## Li4Ca(BO3)2 (Pnnm, No. 58)
DFT-r2SCAN results
energy above hull: 0.0 meV/atom
cohesive energy: 5.54 eV/atom
density: 2.40 g/cm³